DFT results

We ran r2SCAN on Ga migration by the interstitial mechanism in Si3N4 (space group P63/m) (β-phase, charge +1) and found that its migration energy along [0 0 1] is 0.03 eV.

When O-vacancy-assisted migration of O-site Cl in tin(II) oxide (space group P4/nmm) (tetragonal, charge state +1) is calculated with HSE06, the 2D migration barrier in the (0 0 1) plane is 1.34 eV and the highest saddle-point energy for solute jumps is 0.62 eV.